Simulation summary

Q: What does r2SCAN+rVV10 give for the reaction O-H* + O-SnCl3* → (O)2SnCl2* + HCl (later ligand exchange; following O-H* + SnCl4 → O-SnCl3* + HCl; the grafted Sn is bonded to one O and one OH of the surface) on hydroxylated rutile-phase SnO$_{2}$(110) bearing 4.7 terminal and 4.7 bridging OH groups per nm² (1.29 nm² cell) (remark: sensitive to the slab's thickness)?
A: The H-Cl distance at the transition state (a bond that the reaction forms) is 1.41 Å, the O-H distance at the transition state (a bond that the reaction breaks) is 1.43 Å, the Sn-Cl distance at the transition state (a bond that the reaction breaks) is 2.93 Å and the lower bound on the transition state's imaginary frequency is 240 cm-1.